{"formula": "copper dialuminide (CuAl2)", "sg": "I4/mcm", "case": "bromine hopping between interstitial positions, at the highest saddle for diffusion along [001], Br next to 5 Al, host Al displaced off the lattice sites", "xc": "r²SCAN", "shortest Br-Al distance [Å]": 2.36, "distance of Br from the nearest ideal Al site (a vacated one) [Å]": 1.42, "length of Br's hop [Å]": 2.40}